* hydrogen-terminated germanium (111) with one Ge-H bond per top-layer atom, etch step (*Ge)2Ge(OH)2 + H2O(g) + H2O(g) → (*Ge)Ge(OH)3 + *GeH + H2O(g) (H2O breaking the Ge-Ge back bond, with a second H2O as the proton's relay; once the site has reacted with 1 H2O), cell area 1.25 nm²: r2SCAN+rVV10 change in zero-point energy from the adsorbed reactant to the transition state -0.16 eV, zero-point energy difference, transition state minus isolated reactants 0.05 eV, ZPE correction to the coadsorption energy of both molecules before reaction 0.20 eV, change in zero-point energy from isolated reactants to isolated products -0.02 eV